Compound; Symmetry; Case; measured; Functional; Remark; Result
CuGaTe2; -; (110) film, about 8 Å thick, with Se for the outermost Te; -; SCAN; -; calculated lowest direct bandgap 1.170 eV
Ti4NiAl7(001) surface; Immm; 18.0 Å slab; -; EAM (force field); -; surface energy σ 1.19 J m-2
Ru2Pt3; R-3m; Ag_Pt center (next to 12 Pt), 1/21 substitution; -; PBEsol; -; density of states within about 0.4 eV of the Fermi energy 1.028 states/eV per atom
La2Sn2O7; Fd-3m; Ba substituting for La, 1 in 8; undoped La2Sn2O7 (cubic, Fd-3m): optical gap = 3.93 eV (hydrothermal powder, 13 nm crystallites, from absorption edge, UV-vis diffuse reflectance); HSE06; -; "calculated largest energy gap near the Fermi level 4.101 eV; calculated energy of the lowest unoccupied state relative to the highest occupied state 0.000 eV; largest local magnetic moment (spin contribution) 0.072 μ_B"
Ba2TeS4; P2_1/m; P_S center (site 1 of 3), 1/16 substitution; -; PBE0; doubtful; calculated largest energy gap near the Fermi level 1.516 eV
TiCo2NiSi2; Pmn21; (100) surface, 3.6 Å film; -; r2SCAN; -; electron affinity 3.82 eV
LaOH; F-43m; Li_i^{0} center, 24-atom simulation cell, with respect to the elemental phases; -; PBEsol; -; formation energy E_f 1.34 eV
Cs2Pt3Te4; Fmmm; neutral Cs vacancy, 36-atom cell, from the pure elements; -; MACE-MPA-0 (machine-learned potential); -; formation energy E_f 1.63 eV
Ba8Rh3Ag; R-3m; Ba_i^{0} center, simulation box of 24 atoms; -; rev-vdW-DF2; -; density of states within about 0.4 eV of the Fermi energy 0.702 states/eV per atom
MgYPt2; -; (110) film, about 7 Å thick, with In for the outermost Mg; -; r2SCAN; -; work function φ 3.90 eV
RhAl5; I4/mcm; V_Al^{0} center (2-fold site), simulation box of 48 atoms; -; r2SCAN; -; "mean radial displacement of the defect's first coordination shell (positive outward) 0.065 Å; maximum host-atom displacement 0.122 Å"
Sr2CaIn2As4; C2/m; (010) surface, 8.5 Å film; -; WC; -; electron affinity 3.32 eV
K2HfH4F2; Amm2; -; -; evGW@r²SCAN; -; calculated VBM–CBM gap 7.01 eV
NdBiSbO4I; I4/mmm; -; -; r2SCAN; -; largest local magnetic moment (spin contribution) 2.676 μ_B
HfZr2S4Se2; P3m1; V substituting for Hf, 1 in 4; -; rVV10; -; substitutional energy 2.53 eV
CsKPdH2; I4mm; K_Cs^{0} center, 25-atom simulation cell, with respect to the elemental phases; -; PBEsol; -; formation energy E_f -0.10 eV
BaAuSbTe3; P2_1/m; -; -; PET-MAD-S 1.6+D3(BJ) (machine-learned potential); without LO-TO splitting; highest-frequency Γ mode without LO–TO splitting 141 1/cm
Mg4Pd2Ag3; P-3m1; -; -; r²SCAN+D3(BJ)-ATM; -; formation energy from the elements -0.38 eV per atom
Sr2ZnO3; Pnma; -; -; HSE06; -; "calculated largest energy gap near the Fermi level 4.291 eV; calculated energy of the lowest unoccupied state relative to the highest occupied state 4.291 eV"
Na3PuO4; Fmmm; Na_i^{0} center, simulation box of 32 atoms; -; HISS; -; "calculated largest energy gap near the Fermi level 2.188 eV; calculated energy of the lowest unoccupied state relative to the highest occupied state 0.894 eV; total spin moment per cell 13 μ_B; largest local magnetic moment (spin contribution) 3.452 μ_B"
Hf3S2SeTe3; P31m; freestanding sheet, 3 ML; -; r²SCAN+D3(BJ); -; cleavage energy E_cl 0.35 J m-2
AuCuAl; Ama2; Pd substituting for Au, 1 in 12; -; r2SCAN; -; substitutional energy -0.74 eV
Co3Pd; P4/mmm; Au substituting for Pd, 1 in 8; -; r2SCAN; doubtful: it includes the strain energy of another functional's geometry; substitutional energy 0.40 eV
Ni3Co; P6_3/mmc; -; Ni3Co (Fm-3m): saturation moment per atom = 0.9 μB (extrapolated to 0 K and infinite field, magnetic induction); WC; -; magnetic moment per atom 0.91 μB per atom